DFT results

Compound	Method	Magnitude of the transition state's imaginary frequency [cm-1]	N-H distance in the transition state (breaking bond) [Å]	Si-H distance in the transition state (breaking bond) [Å]	H-H distance in the transition state (forming bond) [Å]	Si-N distance in the transition state (forming bond) [Å]
gas-phase reaction SiH3(NMe2) + NH3 → SiH2(NH2)(NMe2) + H2	PBE0-D3(BJ)	1376	1.228	1.865	1.110	1.878